DFT results

Formula	Space group	Method	Calculated band gap E_g [eV]	expt.
Mg6VO8	Fm-3m	hybrid DFT (HSE06)	3.0	-
Y3InTe6	Pnnm	hybrid DFT (HSE06)	0.8	-
Hf₃AuN	Cmcm	hybrid DFT (HSE06)	0.0	-
ScHf2Ga3	Imm2	DFT (r2SCAN)	0.0	-
CuInTeS	I2₁2₁2₁	HSE06+D3	1.0	-
Bi14Te13S8	R3	r²SCAN+rVV10	0.6	-
ScSb₃Te₆	R3̄m	DD-r²SCANH with spin-orbit coupling	0.8	-
boron subarsenide (B₆As)	-	G0W0 with spin-orbit coupling	3.6	band gap 3.2 eV